Relaxed structures from a DFT study of Mo(PF3)6 adsorbed on Si-terminated tetragonal MoSi2(112) precovered with 19.4 Mo per nm²

They can include metastable forms and reference structures, such as a clean host or a free molecule. Learned potentials proposed many of the starting structures, and made any amorphous part.

A slab (F18Mo65P6Si80), relaxed in rev-vdW-DF2 with the first 64 atoms held:
169
Lattice="12.8556 0 0 -0.0108 12.8556 0 0 0 32.5" pbc="T T F"
Si 0.033 0.033 6
Si 6.461 0.033 6
Si 3.244 3.247 6
Si 9.672 3.247 6
Si 0.028 6.461 6
Si 6.456 6.461 6
Si 3.239 9.675 6
Si 9.667 9.675 6
Si 4.03 0.817 6.673
Si 10.458 0.817 6.673
Si 0.814 4.031 6.673
Si 7.242 4.031 6.673
Si 4.025 7.245 6.673
Si 10.453 7.245 6.673
Si 0.808 10.459 6.673
Si 7.236 10.459 6.673
Mo 1.63 1.631 7.321
Mo 8.058 1.631 7.321
Mo 4.841 4.845 7.321
Mo 11.269 4.845 7.321
Mo 1.624 8.059 7.321
Mo 8.052 8.059 7.321
Mo 4.836 11.273 7.321
Mo 11.263 11.273 7.321
Si 5.657 2.445 7.968
Si 12.085 2.445 7.968
Si 2.44 5.659 7.968
Si 8.868 5.659 7.968
Si 5.652 8.873 7.968
Si 12.079 8.873 7.968
Si 2.435 12.087 7.968
Si 8.863 12.087 7.968
Si 0.015 0.015 8.641
Si 6.443 0.015 8.641
Si 3.226 3.229 8.641
Si 9.654 3.229 8.641
Si 0.01 6.443 8.641
Si 6.438 6.443 8.641
Si 3.221 9.657 8.641
Si 9.649 9.657 8.641
Mo 4.042 0.829 9.289
Mo 10.47 0.829 9.289
Mo 0.826 4.043 9.289
Mo 7.253 4.043 9.289
Mo 4.037 7.257 9.289
Mo 10.465 7.257 9.289
Mo 0.82 10.471 9.289
Mo 7.248 10.471 9.289
Si 1.642 1.643 9.937
Si 8.069 1.643 9.937
Si 4.853 4.857 9.937
Si 11.281 4.857 9.937
Si 1.636 8.071 9.937
Si 8.064 8.071 9.937
Si 4.847 11.285 9.937
Si 11.275 11.285 9.937
Si 5.639 2.427 10.609
Si 12.066 2.427 10.609
Si 2.422 5.641 10.609
Si 8.85 5.641 10.609
Si 5.633 8.855 10.609
Si 12.061 8.855 10.609
Si 2.417 12.069 10.609
Si 8.845 12.069 10.609
Mo 0.023 0.024 11.265
Mo 6.454 0.024 11.267
Mo 3.236 3.238 11.264
Mo 9.662 3.24 11.265
Mo 0.02 6.451 11.264
Mo 6.446 6.453 11.265
Mo 3.23 9.666 11.266
Mo 9.658 9.666 11.266
Si 4.056 0.829 11.939
Si 10.469 0.845 11.935
Si 0.839 4.042 11.937
Si 7.252 4.057 11.938
Si 4.037 7.268 11.937
Si 10.478 7.255 11.935
Si 0.82 10.483 11.935
Si 7.261 10.47 11.937
Si 1.631 1.609 12.547
Si 4.819 4.844 12.548
Si 8.052 8.036 12.547
Si 1.604 8.057 12.546
Si 4.836 11.251 12.549
Si 11.243 11.273 12.549
Si 8.036 1.634 12.552
Si 11.272 4.823 12.551
Mo 5.63 2.435 13.23
Mo 12.076 2.418 13.222
Mo 2.415 5.648 13.224
Mo 8.86 5.634 13.222
Mo 5.64 8.847 13.229
Mo 12.052 8.862 13.227
Mo 2.425 12.06 13.227
Mo 8.836 12.082 13.23
Si 12.836 0.045 13.92
Si 3.257 3.194 13.919
Si 9.623 3.261 13.921
Si 0.042 6.408 13.923
Si 6.408 6.468 13.92
Si 9.676 9.621 13.918
Si 3.19 9.683 13.917
Si 6.461 12.837 13.919
Si 4.112 0.747 14.694
Si 10.388 0.873 14.669
Si 0.894 3.941 14.688
Si 7.16 4.101 14.683
Si 10.528 7.151 14.686
Si 3.938 7.312 14.687
Si 7.315 10.38 14.691
Si 0.726 10.521 14.672
Mo 1.696 1.464 15.107
Mo 7.889 1.694 15.12
Mo 11.346 4.676 15.116
Mo 4.677 4.904 15.11
Mo 8.122 7.896 15.106
Mo 1.463 8.126 15.107
Mo 4.903 11.107 15.111
Mo 11.1 11.327 15.114
Mo 12.255 2.18 16.102
Mo 5.456 2.637 16.146
Mo 9.04 5.38 16.096
Mo 2.173 5.828 16.108
Mo 5.822 8.606 16.107
Mo 11.832 9.028 16.11
Mo 2.601 11.827 16.098
Mo 8.653 12.269 16.132
Mo 5.877 0.231 16.636
Mo 9.851 2.6 16.619
Mo 2.647 3.456 16.647
Mo 12.29 6.643 16.649
Mo 3.452 9.067 16.645
Mo 9.076 9.873 16.647
Mo 0.211 12.266 16.619
Mo 6.669 5.843 16.653
Mo 3.343 1.15 17.246
Mo 9.764 7.558 17.244
Mo 6.555 10.79 17.249
Mo 10.766 0.17 17.331
Mo 0.139 4.321 17.3
Mo 4.344 6.544 17.257
Mo 1.137 9.774 17.258
Mo 7.56 3.408 17.355
F 7.602 3.147 19.737
F 12.173 3.931 19.674
F 10.693 12.778 19.689
F 9.996 4.965 19.792
F 7.902 0.777 20.026
F 12.729 1.094 20.248
P 10.975 4.168 20.722
P 8.146 2.09 20.843
P 11.358 0.748 20.926
F 11.635 5.401 21.448
F 6.808 2.079 21.681
F 11.811 12.323 21.719
Mo 10.14 2.407 22.089
F 7.968 5.005 22.567
F 8.909 12.162 22.827
F 0.247 3.704 23.297
P 9.029 4.107 23.313
P 9.312 0.684 23.489
P 11.992 2.618 23.552
F 0.087 1.381 23.776
F 9.893 5.264 23.945
F 7.999 0.903 24.328
F 10.219 0.115 24.648
F 8.171 3.76 24.586
F 11.707 2.946 25.069

A slab (F18Mo65P6Si80), relaxed in rev-vdW-DF2 with the first 64 atoms held:
169
Lattice="12.8556 0 0 -0.0108 12.8556 0 0 0 32.5" pbc="T T F"
Si 0.033 0.033 6
Si 6.461 0.033 6
Si 3.244 3.247 6
Si 9.672 3.247 6
Si 0.028 6.461 6
Si 6.456 6.461 6
Si 3.239 9.675 6
Si 9.667 9.675 6
Si 4.03 0.817 6.673
Si 10.458 0.817 6.673
Si 0.814 4.031 6.673
Si 7.242 4.031 6.673
Si 4.025 7.245 6.673
Si 10.453 7.245 6.673
Si 0.808 10.459 6.673
Si 7.236 10.459 6.673
Mo 1.63 1.631 7.321
Mo 8.058 1.631 7.321
Mo 4.841 4.845 7.321
Mo 11.269 4.845 7.321
Mo 1.624 8.059 7.321
Mo 8.052 8.059 7.321
Mo 4.836 11.273 7.321
Mo 11.263 11.273 7.321
Si 5.657 2.445 7.968
Si 12.085 2.445 7.968
Si 2.44 5.659 7.968
Si 8.868 5.659 7.968
Si 5.652 8.873 7.968
Si 12.079 8.873 7.968
Si 2.435 12.087 7.968
Si 8.863 12.087 7.968
Si 0.015 0.015 8.641
Si 6.443 0.015 8.641
Si 3.226 3.229 8.641
Si 9.654 3.229 8.641
Si 0.01 6.443 8.641
Si 6.438 6.443 8.641
Si 3.221 9.657 8.641
Si 9.649 9.657 8.641
Mo 4.042 0.829 9.289
Mo 10.47 0.829 9.289
Mo 0.826 4.043 9.289
Mo 7.253 4.043 9.289
Mo 4.037 7.257 9.289
Mo 10.465 7.257 9.289
Mo 0.82 10.471 9.289
Mo 7.248 10.471 9.289
Si 1.642 1.643 9.937
Si 8.069 1.643 9.937
Si 4.853 4.857 9.937
Si 11.281 4.857 9.937
Si 1.636 8.071 9.937
Si 8.064 8.071 9.937
Si 4.847 11.285 9.937
Si 11.275 11.285 9.937
Si 5.639 2.427 10.609
Si 12.066 2.427 10.609
Si 2.422 5.641 10.609
Si 8.85 5.641 10.609
Si 5.633 8.855 10.609
Si 12.061 8.855 10.609
Si 2.417 12.069 10.609
Si 8.845 12.069 10.609
Mo 0.023 0.026 11.267
Mo 6.452 0.023 11.265
Mo 3.237 3.236 11.265
Mo 9.663 3.239 11.266
Mo 0.019 6.451 11.265
Mo 6.446 6.453 11.264
Mo 3.229 9.667 11.264
Mo 9.659 9.666 11.266
Si 4.056 0.828 11.938
Si 10.469 0.842 11.937
Si 0.841 4.042 11.935
Si 7.251 4.056 11.935
Si 4.037 7.271 11.937
Si 10.477 7.257 11.935
Si 0.821 10.484 11.939
Si 7.26 10.471 11.937
Si 8.035 1.631 12.547
Si 11.268 4.825 12.549
Si 8.05 8.038 12.546
Si 1.602 8.061 12.546
Si 4.835 11.251 12.549
Si 11.242 11.273 12.549
Si 1.632 1.61 12.551
Si 4.819 4.848 12.55
Mo 5.632 2.436 13.223
Mo 12.08 2.418 13.23
Mo 8.857 5.632 13.227
Mo 2.414 5.651 13.221
Mo 5.641 8.848 13.224
Mo 12.053 8.862 13.228
Mo 2.425 12.06 13.23
Mo 8.837 12.075 13.229
Si 12.837 0.043 13.918
Si 3.259 3.198 13.921
Si 9.619 3.257 13.918
Si 0.04 6.409 13.92
Si 6.403 6.475 13.923
Si 9.676 9.626 13.918
Si 3.186 9.687 13.919
Si 6.457 12.84 13.92
Si 4.098 0.737 14.684
Si 10.377 0.894 14.689
Si 0.87 3.96 14.669
Si 7.147 4.106 14.686
Si 10.518 7.161 14.675
Si 3.936 7.325 14.687
Si 7.303 10.37 14.687
Si 0.739 10.541 14.695
Mo 1.692 1.463 15.119
Mo 7.894 1.701 15.106
Mo 11.324 4.683 15.114
Mo 4.673 4.92 15.115
Mo 8.12 7.897 15.108
Mo 1.457 8.126 15.107
Mo 4.896 11.108 15.111
Mo 11.098 11.34 15.111
Mo 12.265 2.23 16.129
Mo 5.382 2.618 16.1
Mo 9.024 5.41 16.109
Mo 2.172 5.829 16.096
Mo 5.82 8.604 16.108
Mo 11.82 9.037 16.1
Mo 2.629 11.887 16.148
Mo 8.594 12.256 16.107
Mo 9.87 2.653 16.645
Mo 2.598 3.429 16.618
Mo 12.263 6.649 16.626
Mo 3.448 9.076 16.647
Mo 9.061 9.887 16.646
Mo 0.225 12.305 16.639
Mo 5.843 0.244 16.652
Mo 6.639 5.867 16.651
Mo 10.79 0.131 17.247
Mo 7.556 3.345 17.247
Mo 1.143 9.772 17.246
Mo 0.161 4.336 17.327
Mo 4.314 6.561 17.296
Mo 9.766 7.572 17.259
Mo 6.537 10.775 17.258
Mo 3.41 1.139 17.353
F 3.934 5.75 19.621
F 12.718 4.115 19.664
F 3.293 1.299 19.779
F 0.438 1.805 20.045
F 4.99 3.002 20.002
F 1.67 6.456 20.049
P 0.466 3.159 20.833
P 2.834 5.722 20.801
P 3.837 2.376 20.862
F 11.954 2.998 21.596
F 3.41 6.968 21.578
F 4.705 1.339 21.669
Mo 2.375 3.777 22.095
F 5.45 5.105 22.826
F 12.458 5.635 22.906
F 2.187 0.487 23.076
P 4.251 4.292 23.449
P 1.013 5.175 23.439
P 1.856 1.962 23.524
F 0.356 1.728 23.948
F 1.553 6.589 23.876
F 5.089 3.114 24.074
F 4.064 5.142 24.764
F 0.558 4.673 24.865
F 2.493 1.904 24.965

A slab (F18Mo65P6Si80), relaxed in rev-vdW-DF2 with the first 64 atoms held:
169
Lattice="12.8556 0 0 -0.0108 12.8556 0 0 0 32.5" pbc="T T F"
Si 0.033 0.033 6
Si 6.461 0.033 6
Si 3.244 3.247 6
Si 9.672 3.247 6
Si 0.028 6.461 6
Si 6.456 6.461 6
Si 3.239 9.675 6
Si 9.667 9.675 6
Si 4.03 0.817 6.673
Si 10.458 0.817 6.673
Si 0.814 4.031 6.673
Si 7.242 4.031 6.673
Si 4.025 7.245 6.673
Si 10.453 7.245 6.673
Si 0.808 10.459 6.673
Si 7.236 10.459 6.673
Mo 1.63 1.631 7.321
Mo 8.058 1.631 7.321
Mo 4.841 4.845 7.321
Mo 11.269 4.845 7.321
Mo 1.624 8.059 7.321
Mo 8.052 8.059 7.321
Mo 4.836 11.273 7.321
Mo 11.263 11.273 7.321
Si 5.657 2.445 7.968
Si 12.085 2.445 7.968
Si 2.44 5.659 7.968
Si 8.868 5.659 7.968
Si 5.652 8.873 7.968
Si 12.079 8.873 7.968
Si 2.435 12.087 7.968
Si 8.863 12.087 7.968
Si 0.015 0.015 8.641
Si 6.443 0.015 8.641
Si 3.226 3.229 8.641
Si 9.654 3.229 8.641
Si 0.01 6.443 8.641
Si 6.438 6.443 8.641
Si 3.221 9.657 8.641
Si 9.649 9.657 8.641
Mo 4.042 0.829 9.289
Mo 10.47 0.829 9.289
Mo 0.826 4.043 9.289
Mo 7.253 4.043 9.289
Mo 4.037 7.257 9.289
Mo 10.465 7.257 9.289
Mo 0.82 10.471 9.289
Mo 7.248 10.471 9.289
Si 1.642 1.643 9.937
Si 8.069 1.643 9.937
Si 4.853 4.857 9.937
Si 11.281 4.857 9.937
Si 1.636 8.071 9.937
Si 8.064 8.071 9.937
Si 4.847 11.285 9.937
Si 11.275 11.285 9.937
Si 5.639 2.427 10.609
Si 12.066 2.427 10.609
Si 2.422 5.641 10.609
Si 8.85 5.641 10.609
Si 5.633 8.855 10.609
Si 12.061 8.855 10.609
Si 2.417 12.069 10.609
Si 8.845 12.069 10.609
Mo 0.024 0.026 11.264
Mo 6.452 0.023 11.265
Mo 3.236 3.238 11.266
Mo 9.663 3.239 11.264
Mo 0.019 6.451 11.265
Mo 6.446 6.454 11.266
Mo 3.23 9.666 11.266
Mo 9.659 9.664 11.265
Si 4.055 0.829 11.935
Si 10.47 0.843 11.937
Si 0.837 4.043 11.937
Si 7.254 4.057 11.939
Si 4.036 7.269 11.937
Si 10.479 7.255 11.938
Si 0.819 10.484 11.935
Si 7.263 10.47 11.935
Si 1.628 1.611 12.546
Si 8.035 1.633 12.546
Si 4.82 4.845 12.549
Si 11.268 4.823 12.549
Si 1.602 8.059 12.547
Si 4.835 11.253 12.549
Si 11.242 11.276 12.55
Si 8.055 8.038 12.551
Mo 5.631 2.434 13.227
Mo 12.074 2.42 13.224
Mo 2.415 5.647 13.229
Mo 8.858 5.633 13.23
Mo 5.647 8.846 13.231
Mo 12.054 8.864 13.223
Mo 2.424 12.06 13.227
Mo 8.836 12.079 13.221
Si 12.836 0.048 13.923
Si 3.254 3.198 13.918
Si 9.62 3.26 13.918
Si 0.035 6.413 13.919
Si 6.404 6.471 13.918
Si 9.681 9.626 13.92
Si 3.187 9.684 13.918
Si 6.462 12.836 13.921
Si 4.095 0.733 14.675
Si 10.37 0.897 14.687
Si 0.881 3.943 14.687
Si 7.173 4.114 14.695
Si 10.521 7.165 14.683
Si 3.945 7.322 14.689
Si 7.292 10.388 14.669
Si 0.715 10.534 14.685
Mo 1.698 1.47 15.108
Mo 7.891 1.699 15.107
Mo 11.329 4.681 15.111
Mo 4.676 4.912 15.111
Mo 8.115 7.891 15.119
Mo 1.462 8.129 15.106
Mo 4.891 11.111 15.115
Mo 11.096 11.348 15.114
Mo 12.254 2.178 16.108
Mo 5.398 2.61 16.1
Mo 9.063 5.46 16.148
Mo 2.173 5.829 16.106
Mo 5.833 8.659 16.13
Mo 11.806 9.046 16.099
Mo 2.591 11.839 16.109
Mo 8.597 12.258 16.096
Mo 5.842 0.221 16.625
Mo 9.881 2.649 16.647
Mo 2.639 3.459 16.646
Mo 6.659 5.878 16.638
Mo 3.438 9.081 16.645
Mo 9.021 9.857 16.617
Mo 0.205 12.295 16.65
Mo 12.268 6.671 16.651
Mo 7.577 3.346 17.246
Mo 4.357 6.56 17.247
Mo 1.124 9.773 17.247
Mo 10.748 0.136 17.297
Mo 3.345 1.145 17.259
Mo 0.116 4.348 17.258
Mo 6.586 10.766 17.328
Mo 9.835 7.569 17.352
F 10.378 12.202 19.614
F 6.305 10.55 19.671
F 9.738 7.741 19.78
F 8.12 0.042 20.039
F 11.43 9.453 19.978
F 6.884 8.243 20.062
P 6.916 9.602 20.841
P 9.277 12.172 20.794
P 10.289 8.827 20.851
F 9.857 0.568 21.567
F 5.553 9.445 21.614
F 11.17 7.798 21.656
Mo 8.832 10.227 22.091
F 11.911 11.559 22.793
F 6.072 12.105 22.891
F 8.678 6.94 23.087
P 10.716 10.75 23.429
P 7.47 11.625 23.438
P 8.329 8.413 23.527
F 8.031 0.172 23.895
F 6.832 8.164 23.95
F 11.559 9.576 24.055
F 10.54 11.608 24.74
F 6.993 11.113 24.851
F 8.964 8.37 24.97

A slab (F18Mo65P6Si80), relaxed in rev-vdW-DF2 with the first 64 atoms held:
169
Lattice="12.8556 0 0 -0.0108 12.8556 0 0 0 32.5" pbc="T T F"
Si 0.033 0.033 6
Si 6.461 0.033 6
Si 3.244 3.247 6
Si 9.672 3.247 6
Si 0.028 6.461 6
Si 6.456 6.461 6
Si 3.239 9.675 6
Si 9.667 9.675 6
Si 4.03 0.817 6.673
Si 10.458 0.817 6.673
Si 0.814 4.031 6.673
Si 7.242 4.031 6.673
Si 4.025 7.245 6.673
Si 10.453 7.245 6.673
Si 0.808 10.459 6.673
Si 7.236 10.459 6.673
Mo 1.63 1.631 7.321
Mo 8.058 1.631 7.321
Mo 4.841 4.845 7.321
Mo 11.269 4.845 7.321
Mo 1.624 8.059 7.321
Mo 8.052 8.059 7.321
Mo 4.836 11.273 7.321
Mo 11.263 11.273 7.321
Si 5.657 2.445 7.968
Si 12.085 2.445 7.968
Si 2.44 5.659 7.968
Si 8.868 5.659 7.968
Si 5.652 8.873 7.968
Si 12.079 8.873 7.968
Si 2.435 12.087 7.968
Si 8.863 12.087 7.968
Si 0.015 0.015 8.641
Si 6.443 0.015 8.641
Si 3.226 3.229 8.641
Si 9.654 3.229 8.641
Si 0.01 6.443 8.641
Si 6.438 6.443 8.641
Si 3.221 9.657 8.641
Si 9.649 9.657 8.641
Mo 4.042 0.829 9.289
Mo 10.47 0.829 9.289
Mo 0.826 4.043 9.289
Mo 7.253 4.043 9.289
Mo 4.037 7.257 9.289
Mo 10.465 7.257 9.289
Mo 0.82 10.471 9.289
Mo 7.248 10.471 9.289
Si 1.642 1.643 9.937
Si 8.069 1.643 9.937
Si 4.853 4.857 9.937
Si 11.281 4.857 9.937
Si 1.636 8.071 9.937
Si 8.064 8.071 9.937
Si 4.847 11.285 9.937
Si 11.275 11.285 9.937
Si 5.639 2.427 10.609
Si 12.066 2.427 10.609
Si 2.422 5.641 10.609
Si 8.85 5.641 10.609
Si 5.633 8.855 10.609
Si 12.061 8.855 10.609
Si 2.417 12.069 10.609
Si 8.845 12.069 10.609
Mo 0.022 0.026 11.265
Mo 6.453 0.024 11.264
Mo 3.237 3.237 11.264
Mo 9.662 3.239 11.265
Mo 0.019 6.452 11.266
Mo 6.447 6.453 11.266
Mo 3.229 9.666 11.265
Mo 9.659 9.665 11.267
Si 4.056 0.829 11.937
Si 10.469 0.843 11.938
Si 0.839 4.041 11.935
Si 7.254 4.054 11.937
Si 4.037 7.27 11.935
Si 10.477 7.256 11.938
Si 0.819 10.486 11.935
Si 7.262 10.471 11.939
Si 8.035 1.631 12.549
Si 4.821 4.843 12.546
Si 11.269 4.823 12.547
Si 8.053 8.038 12.549
Si 1.604 8.059 12.549
Si 4.837 11.25 12.547
Si 1.633 1.609 12.551
Si 11.242 11.275 12.552
Mo 5.632 2.434 13.224
Mo 12.077 2.42 13.222
Mo 2.413 5.648 13.227
Mo 8.857 5.633 13.229
Mo 5.641 8.847 13.227
Mo 12.053 8.868 13.231
Mo 2.427 12.06 13.222
Mo 8.837 12.077 13.23
Si 12.84 0.048 13.92
Si 3.259 3.194 13.923
Si 9.624 3.254 13.919
Si 0.037 6.408 13.918
Si 6.407 6.47 13.917
Si 9.678 9.623 13.919
Si 3.186 9.687 13.92
Si 6.463 12.835 13.919
Si 4.111 0.727 14.688
Si 10.376 0.887 14.683
Si 0.889 3.937 14.685
Si 7.154 4.098 14.687
Si 10.532 7.167 14.691
Si 3.942 7.308 14.673
Si 7.318 10.389 14.694
Si 0.739 10.515 14.67
Mo 1.707 1.462 15.116
Mo 7.894 1.69 15.111
Mo 11.339 4.683 15.106
Mo 4.679 4.912 15.107
Mo 8.12 7.893 15.111
Mo 1.462 8.114 15.115
Mo 4.902 11.106 15.107
Mo 11.095 11.336 15.12
Mo 12.257 2.167 16.095
Mo 5.389 2.615 16.108
Mo 9.039 5.393 16.108
Mo 2.192 5.814 16.109
Mo 5.818 8.613 16.098
Mo 11.871 9.056 16.133
Mo 2.606 11.823 16.103
Mo 8.662 12.279 16.146
Mo 5.864 0.243 16.646
Mo 2.65 3.428 16.648
Mo 6.668 5.854 16.644
Mo 12.293 6.661 16.647
Mo 3.427 9.053 16.619
Mo 9.083 9.873 16.636
Mo 0.201 12.243 16.618
Mo 9.886 2.631 16.653
Mo 0.124 4.345 17.244
Mo 9.772 7.576 17.249
Mo 6.549 10.792 17.245
Mo 3.356 1.107 17.301
Mo 7.561 3.33 17.257
Mo 4.353 6.561 17.258
Mo 1.117 9.813 17.332
Mo 10.777 0.197 17.354
F 2.537 0.722 19.667
F 1.051 9.574 19.692
F 10.814 12.806 19.737
F 0.369 1.776 19.799
F 11.114 10.437 20.029
F 3.077 10.748 20.245
P 1.346 0.968 20.722
P 11.356 11.751 20.846
P 1.708 10.402 20.926
F 2.021 2.194 21.446
F 2.172 9.125 21.723
F 10.017 11.741 21.681
Mo 0.496 12.066 22.09
F 11.134 1.755 22.621
F 12.166 8.958 22.86
F 3.519 0.45 23.231
P 12.261 0.908 23.327
P 12.517 10.356 23.502
P 2.36 12.273 23.539
F 3.267 11.012 23.808
F 0.263 2.105 23.89
F 11.177 10.572 24.297
F 11.484 0.563 24.652
F 0.543 9.829 24.7
F 2.099 12.673 25.043
